{"compound": "GaAlAsSb", "space_group": "R3m", "system": "(11-20) surface, 6.3 Å film", "method": "GGA-PBEsol", "E_surf [J/m^2]": 0.63}
{"compound": "barium dihydride", "space_group": "Pnma", "system": "(001) surface plane, 7.8 Å film", "method": "GGA-PBEsol", "E_surf [J/m^2]": 0.51}
{"compound": "Hf2CuAl3", "space_group": "Cm", "system": "(010) surface plane, 8.6 Å film", "method": "GGA-PBEsol", "E_surf [J/m^2]": 1.86}
{"compound": "TiTaSi2", "space_group": "Immm", "system": "(100) surface plane, 3.6 Å film", "method": "DFT-LDA", "remark": "doubtful: it includes the strain energy of another functional's geometry", "E_surf [J/m^2]": 2.45}
{"compound": "rock-salt TiN", "space_group": "Fm-3m", "system": "(110) surface, 9.0 Å film", "method": "GGA-PBEsol", "remark": "doubtful: it includes the strain energy of another functional's geometry", "E_surf [J/m^2]": 2.92}
{"compound": "TiMo2", "space_group": "Fmmm", "system": "(010) surface plane, 9.1 Å film", "method": "GGA-PBE", "E_surf [J/m^2]": 2.36}
{"compound": "In3GaN4", "space_group": "Cm", "system": "(010) surface plane, 5.2 Å film", "method": "PBEsol+D3(BJ)", "remark": "doubtful: it includes the strain energy of another functional's geometry", "E_surf [J/m^2]": 1.87}
{"compound": "PtNiGe", "space_group": "I-4m2", "system": "(100) surface plane, 3.9 Å film", "method": "GGA-PBEsol", "remark": "doubtful: it includes the strain energy of another functional's geometry", "E_surf [J/m^2]": 1.70}
{"compound": "B3 aluminium arsenide", "system": "(110) surface plane, 4.1 Å film", "method": "PBEsol+D3(BJ)", "remark": "doubtful: it includes the strain energy of another functional's geometry", "E_surf [J/m^2]": 0.92}
{"compound": "Si2CGe", "space_group": "P3m1", "system": "(11-20) surface plane, 5.1 Å film", "method": "r²SCAN", "E_surf [J/m^2]": 0.76}
{"compound": "RuNi3", "space_group": "Pmmn", "system": "(100) surface plane, 4.1 Å film", "method": "GGA-PBE", "remark": "doubtful: it includes the strain energy of another functional's geometry", "E_surf [J/m^2]": 2.22}
{"compound": "PdNiGe2", "space_group": "Pmm2", "system": "(110) surface plane, 7.3 Å film", "method": "r²SCAN", "remark": "doubtful: it includes the strain energy of another functional's geometry", "E_surf [J/m^2]": 0.79}
{"compound": "Li2AgBr3", "space_group": "C2/m", "system": "(010) surface plane, 18.0 Å film", "method": "GGA-PBE", "E_surf [J/m^2]": 0.20}
{"compound": "HfNb2TiC4", "space_group": "C2/m", "system": "(010) surface plane, 4.7 Å film", "method": "DFT-LDA", "remark": "doubtful: it includes the strain energy of another functional's geometry", "E_surf [J/m^2]": 3.89}
{"compound": "CaGa2Sb2", "space_group": "R-3m", "system": "(11-20) surface plane, 4.4 Å film", "method": "GGA-PBE", "E_surf [J/m^2]": 0.45}
{"compound": "wurtzite magnesium selenide", "space_group": "P63mc", "system": "(10-10) surface plane, 14.6 Å film", "method": "GGA-PBEsol", "E_surf [J/m^2]": 0.47}
{"compound": "In3Ga2Sb5", "space_group": "C2", "system": "(100) surface plane, 10.1 Å film", "method": "GGA-PBE", "remark": "doubtful: it includes the strain energy of another functional's geometry", "E_surf [J/m^2]": 0.51}
{"compound": "Co2C", "space_group": "Pnnm", "system": "(001) surface, 7.1 Å film", "method": "PET-OMat-S (machine-learned potential)", "E_surf [J/m^2]": 2.50}
{"compound": "titanium monosilicide", "space_group": "Cmmm", "system": "(010) surface plane, 4.1 Å film", "method": "LDA (VWN)", "remark": "doubtful: it includes the strain energy of another functional's geometry", "E_surf [J/m^2]": 1.38}
{"compound": "rock-salt lithium bromide", "system": "(001) surface plane, 13.8 Å film", "method": "GGA-PBEsol", "E_surf [J/m^2]": 0.15}
{"compound": "wurtzite CdTe", "space_group": "P63mc", "system": "(10-10) surface, 16.2 Å film", "method": "r²SCAN+rVV10", "remark": "doubtful: it includes the strain energy of another functional's geometry", "E_surf [J/m^2]": 0.33}
{"compound": "CuGaTe2", "space_group": "R-3m", "system": "(11-20) surface, 4.0 Å film", "method": "GGA-PBE", "E_surf [J/m^2]": 0.06}
{"compound": "Ga3Al2AsSb4", "space_group": "Imm2", "system": "(100) surface plane, 8.6 Å film", "method": "rSCAN", "remark": "doubtful: it includes the strain energy of another functional's geometry", "E_surf [J/m^2]": 0.59}
{"compound": "CuPt-ordered InGaAs2", "system": "(11-20) surface plane, 8.3 Å film", "method": "GGA-PBEsol", "E_surf [J/m^2]": 0.55}
{"compound": "LaSi2TaO8", "space_group": "I-4m2", "system": "(100) surface plane, 6.9 Å film", "method": "SevenNet-0+D3(BJ) (machine-learned potential)", "E_surf [J/m^2]": 0.70}
{"compound": "MgHgSeTe", "space_group": "P3m1", "system": "(11-20) surface plane, 8.9 Å film", "method": "GGA-PBE", "remark": "doubtful: it includes the strain energy of another functional's geometry", "E_surf [J/m^2]": 0.17}
{"compound": "monoclinic CoGe", "space_group": "C2/m", "system": "(110) surface, 7.1 Å film", "method": "GGA-PBE", "E_surf [J/m^2]": 1.46}
{"compound": "SnGeTe2", "space_group": "Cm", "system": "(010) surface plane, 4.3 Å film", "method": "DFT-LDA", "remark": "doubtful: it includes the strain energy of another functional's geometry", "E_surf [J/m^2]": 0.41}
{"compound": "HfWO4", "space_group": "Cmmm", "system": "(010) surface, 13.9 Å film", "method": "GGA-PBEsol", "E_surf [J/m^2]": 0.95}
{"compound": "ZrSiC2", "space_group": "R3m", "system": "(11-20) surface, 9.9 Å film", "method": "PET-OMat-S (machine-learned potential)", "E_surf [J/m^2]": 1.00}
{"compound": "Ti2CSn MAX phase", "system": "(11-20) surface plane, 4.8 Å film", "method": "CHGNet 0.3.0 (machine-learned potential)", "E_surf [J/m^2]": 1.51}
{"compound": "KHgSb", "space_group": "P63/mmc", "system": "(11-20) surface, 9.6 Å film", "method": "revPBE+D3(BJ)", "remark": "doubtful: it includes the strain energy of another functional's geometry", "E_surf [J/m^2]": 0.53}